Calculated properties

| crystal | space group | functional | remark | highest zone-center phonon [cm⁻¹] |
|---|---|---|---|---|
| ordered Zn0.5Cd0.5Se2 | P21/c, monoclinic | SevenNet-l3i5 (machine-learned potential) | without LO-TO splitting | 260 |
| ZnAl2S2TeSe | P1, triclinic | SevenNet-l3i5 (machine-learned potential) | without LO-TO splitting | 404 |